First-principles data

Compound; Case; Method; Remark; Minimum bond distance r_min(Hf–Cl) [angstrom]; Largest bonded Hf–Cl distance [angstrom]; Adsorbate–substrate bond distance d(Hf–As) [angstrom]; Perpendicular height above the outermost heavy atom of the adsorbate-free substrate [angstrom]
bare In0.5Ga0.5As(110); Hf atom (bonded to 4 Cl, and to As of the surface) of intact adsorbed HfCl4, coverage 0.69 per nm²; r2SCAN+rVV10; the alloy is an ordered stand-in; 2.32; 2.50; 2.67; 1.9